{"compound": "the reaction CH3CCH* → CH2CCH* + H* on Co/Si-terminated CoSi2(110)", "method": "r²SCAN+rVV10//rev-vdW-DF2", "remark": "not checked against measurements", "reaction energy at infinite separation of the adsorbed species [eV]": 0.56}